Ni2Mn3O8 (space group Pmn21, no. 31)
functional: r2SCAN+U
formation energy per atom: -1.66 eV/atom